- α-cristobalite SiO2(101) with 4.9 single silanols per nm², band of the O-H stretch of weakly hydrogen-bonded OH bonded to Si (the higher in wavenumber of 2 such; 3 modes per cell) at the reacting site before the step O-H* + MoCl5 → O-MoCl4* + HCl, 1.6 nm² cell: PBEsol average interatomic distance in the bonds that stretch 0.979 Å